At the r²SCAN level, a neutral In monovacancy (site 1 of 2) in ScTiCu4In2 in P4/mmm, tetragonal (32-atom cell, from the pure elements) shows a defect formation enthalpy ΔHf of 2.32 eV. At the PBEsol level, a neutral N monovacancy (next to 2 Cr, 1 Hf and 3 Zr) in HfZr2Cr2N5 in C2/m, monoclinic (30-atom cell, from the pure elements) shows a defect formation enthalpy ΔHf of 2.90 eV. At the PET-OMat-S (machine-learned potential) level, a neutral In-on-Se antisite in CdIn2SeTe3 in P1 (35-atom cell, from the pure elements) shows a defect formation enthalpy ΔHf of 2.11 eV. At the vdW-DF-cx level, a neutral H interstitial in Mg12RhIn3 in P4/mmm (32-atom cell, from the pure elements) (remark: doubtful: it includes the strain energy of another functional's geometry) shows a defect formation enthalpy ΔHf of -0.09 eV. At the PBEsol level, a neutral Ta monovacancy (next to 12 Al) in Ta2CuAl5 in P4/mmm, tetragonal (32-atom cell, from the pure elements) shows a defect formation enthalpy ΔHf of 1.04 eV. According to BEEF-vdW, neutral Al on the Ru site (site 2 of 3) in Ti2Ru3Ir3Al4 in Imm2, orthorhombic (24-atom cell, from the pure elements) has a defect formation enthalpy ΔHf of 1.54 eV. According to r2SCAN+rVV10, a neutral O vacancy (site 3 of 4) in CuI2O6 in P21/m (36-atom cell, from the pure elements) has a defect formation enthalpy ΔHf of 1.98 eV. At the r²SCAN level, a neutral N vacancy (site 2 of 2) in MoNCl3 in P-1 (40-atom cell, from the pure elements) (remark: doubtful: it includes the strain energy of another functional's geometry) shows a defect formation enthalpy ΔHf of 0.69 eV. At the LDA level, a neutral K monovacancy in rocksalt KCl (32-atom cell, K-rich) shows a defect formation enthalpy ΔHf of 5.67 eV. According to MACE-MPA-0 (machine-learned potential), a neutral Ga monovacancy (site 1 of 3) in InGa5AsSb5 in P2, monoclinic (24-atom cell, from the pure elements) has a defect formation enthalpy ΔHf of 1.44 eV. At the MS2 level, a neutral Se monovacancy in scheelite-type CaSeO4 (24-atom cell, from the pure elements) (remark: doubtful: it includes the strain energy of another functional's geometry) shows a defect formation enthalpy ΔHf of 6.23 eV. According to PET-OMat-S (machine-learned potential), a neutral Ni-on-Sn antisite in Y6NiSn2 in P-62m (27-atom cell, from the pure elements) has a defect formation enthalpy ΔHf of 1.60 eV. According to SevenNet-0 (machine-learned potential), a neutral Cs vacancy in Cs2BaI4 in C2/m (28-atom cell, from the pure elements) has a defect formation enthalpy ΔHf of 2.50 eV. At the PET-OMat-S (machine-learned potential) level, neutral Ti on the Zr site in ZrTiSn in P31m, trigonal (27-atom cell, from the pure elements) shows a defect formation enthalpy ΔHf of 0.60 eV. According to PET-OMat-S (machine-learned potential), neutral interstitial Pd in TiPd5Si in P4/mmm, tetragonal (28-atom cell, from the pure elements) has a defect formation enthalpy ΔHf of 1.48 eV. According to MS1, a neutral Zr vacancy (next to 2 C and 4 N) in ZrNbCN in Pmm2 (32-atom cell, from the pure elements) (remark: doubtful: it includes the strain energy of another functional's geometry) has a defect formation enthalpy ΔHf of 3.89 eV. According to PBEsol, a neutral interstitial C atom in LaRh6Se8 in R-3, rhombohedral (30-atom cell, from the pure elements) has a defect formation enthalpy ΔHf of 2.41 eV. According to HSE06+D3(BJ), a neutral Se monovacancy (next to 3 Mo) in Mo3ReS4Se4 in Pmm2, orthorhombic (24-atom cell, from the pure elements) (remark: doubtful: it includes the strain energy of another functional's geometry) has a defect formation enthalpy ΔHf of 3.61 eV. According to PBEsol, a neutral O vacancy (site 1 of 9) in GaAlO3 in Cm (30-atom cell, from the pure elements) has a defect formation enthalpy ΔHf of 4.78 eV. According to r²SCAN, a neutral Zn monovacancy (site 1 of 3) in Zn3Al2O6 in R3m, rhombohedral (44-atom cell, from the pure elements) has a defect formation enthalpy ΔHf of 6.08 eV. According to PBEsol, a neutral Zr monovacancy (site 2 of 2) in ScZr4Se8 in R-3m, rhombohedral (26-atom cell, from the pure elements) has a defect formation enthalpy ΔHf of 4.80 eV. According to GAM, a neutral Ga monovacancy (site 2 of 3) in Co6Ga5Al in Cmmm, orthorhombic (36-atom cell, from the pure elements) (remark: doubtful: it includes the strain energy of another functional's geometry) has a defect formation enthalpy ΔHf of 3.50 eV. At the HSE06 level, a neutral In monovacancy (next to 12 Cu and 4 In) in AgCu8In3 in P3m1, trigonal (36-atom cell, from the pure elements) (remark: doubtful: it includes the strain energy of another functional's geometry) shows a defect formation enthalpy ΔHf of 1.20 eV. At the HSE06 level, a neutral Ru monovacancy in Ta3WRu2 in P4/mmm, tetragonal (24-atom cell, from the pure elements) (remark: doubtful: it includes the strain energy of another functional's geometry) shows a defect formation enthalpy ΔHf of 2.38 eV. At the mBEEF level, a neutral In monovacancy (site 3 of 3) in ordered In0.875Al0.125P in Fmm2, orthorhombic (32-atom cell, from the pure elements) (remark: doubtful: it includes the strain energy of another functional's geometry) shows a defect formation enthalpy ΔHf of 4.89 eV. According to MS0, a neutral Te vacancy in SnTe2 in P-3m1 (27-atom cell, Te-rich) (remark: doubtful: it includes the strain energy of another functional's geometry) has a defect formation enthalpy ΔHf of 0.26 eV. According to LDA, neutral interstitial Mg in MgHgZnS3 in P3m1, trigonal (48-atom cell, from the pure elements) (remark: doubtful: it includes the strain energy of another functional's geometry) has a defect formation enthalpy ΔHf of -0.25 eV. At the HSE06 level, neutral S on the Se site (site 1 of 4) in Cd6SSe4Te in Cm, monoclinic (36-atom cell, from the pure elements) (remark: doubtful: it includes the strain energy of another functional's geometry) shows a defect formation enthalpy ΔHf of 0.03 eV. At the r²SCAN level, a neutral interstitial H atom in TiNbZn2 in P4/mmm, tetragonal (32-atom cell, from the pure elements) shows a defect formation enthalpy ΔHf of -0.34 eV. According to PBEsol, a neutral Bi monovacancy in BaZn2Bi2 in I4/mmm, tetragonal (25-atom cell, from the pure elements) has a defect formation enthalpy ΔHf of 1.20 eV. At the mBEEF level, neutral Al on the Ti site in Hf2Ti2Al3 in Cmmm, orthorhombic (28-atom cell, from the pure elements) (remark: doubtful: it includes the strain energy of another functional's geometry) shows a defect formation enthalpy ΔHf of 0.63 eV. At the HSE06 level, a neutral In monovacancy (site 2 of 2) in Y3Sc3In2N8 in Pm, monoclinic (32-atom cell, from the pure elements) (remark: doubtful: it includes the strain energy of another functional's geometry) shows a defect formation enthalpy ΔHf of 6.39 eV.